First-principles data

When N2H4* → NH2NH* + H* on Mo(110) precovered with 8.0 O/nm² (A = 1.12 nm²) is calculated with rev-vdW-DF2 (remark: this method missed its lab check on clean surfaces' barriers; the barrier may be too high, as the path starts above the reactants' lowest state), the E_TS − E_IS, with the adsorbed reactant as initial state is 0.99 eV, the E_a,rev (from separately adsorbed products) is 1.73 eV and the ΔE_a,app (covered − clean), with gas-phase reference states is 0.40 eV. When SiF2I* dissociation to SiFI* + F* over the hexagonal MoSi2(10-11) surface with Si termination is calculated with optB88-vdW//rev-vdW-DF2 (remark: the same calculation in rev-vdW-DF2 missed its lab check), the E_TS − E_IS, with the adsorbed reactant as initial state is 0.27 eV. When dissociation of adsorbed CH2C(CH)C(CH2)CH2 into CH2C(C)C(CH2)CH2* and H* on Al-terminated RuAl(100) is calculated with optB88-vdW//rev-vdW-DF2 (remark: the same calculation in rev-vdW-DF2 missed its lab check), the E_TS − E_IS, with the adsorbed reactant as initial state is 1.54 eV. When the reaction Ir(CH2CHCH2)2(CH2CCH2)* → Ir(CH2CHCH2)2* + CH2CCH2* on Ir(111) is calculated with rev-vdW-DF2 (remark: this method missed its lab check; only an estimate, as no saddle converged; further bonds break past the saddle), the E_TS − E_IS, with the adsorbed reactant as initial state is 0.05 eV. When the breakup of a C6 chain into CCCCC and atomic carbon (all adsorbed) on the (10-15) face of ruthenium (chain-C6: a chain of bare carbon atoms) is calculated with optB88-vdW//rev-vdW-DF2 (remark: the same calculation in rev-vdW-DF2 missed its lab check), the E_TS − E_IS, with the adsorbed reactant as initial state is 1.18 eV. When the reaction BH2Br* → BH2* + Br* on W(110) is calculated with RPBE//rev-vdW-DF2, the E_TS − E_IS, with the adsorbed reactant as initial state is 0.06 eV and the apparent activation barrier, referenced to the gas-phase reactant is -2.25 eV. When the reaction CH2CHC* → CHCHC* + H* on Si-terminated HfSi(210) (axes b < c < a) is calculated with RPBE//rev-vdW-DF2, the E_TS − E_IS, with the adsorbed reactant as initial state is 1.20 eV. When the bond scission of adsorbed CH3CH(CH2)NC(CH3)O that gives CH3CH(CH)NC(CH3)O* and H* on cobalt (0001) is calculated with optB88-vdW//rev-vdW-DF2 (remark: the same calculation in rev-vdW-DF2 missed its lab check), the E_TS − E_IS, with the adsorbed reactant as initial state is 0.53 eV. We ran rev-vdW-DF2 on H loss from adsorbed MoO(NH2)Cl to give MoO(NH)Cl* and H* on β-Mo2N(001) with Mo/N termination (remark: this method missed its lab check) and found that its E_TS − E_IS, with the adsorbed reactant as initial state is 1.38 eV. When the reaction CH2* → CH* + H* on Ni/Si-terminated NiSi(010) (axes b < a < c) is calculated with r²SCAN+rVV10//rev-vdW-DF2 (remark: the same calculation in rev-vdW-DF2 missed its lab check), the E_TS − E_IS, with the adsorbed reactant as initial state is 0.87 eV. We ran optB88-vdW//rev-vdW-DF2 on the reaction AlH(Me-amd)* → Al(Me-amd)* + H* on Rh(111) (Me-amd: N,N'-dimethylacetamidinate) (remark: the same calculation in rev-vdW-DF2 missed its lab check) and found that its E_TS − E_IS, with the adsorbed reactant as initial state is 0.07 eV. When SiH2Cl_ads → SiH2_ads + Cl_ads on silicon-terminated TiSi2(111) with the C54 structure is calculated with r²SCAN+rVV10//rev-vdW-DF2 (remark: the same calculation in rev-vdW-DF2 missed its lab check), the E_TS − E_IS, with the adsorbed reactant as initial state is 0.17 eV.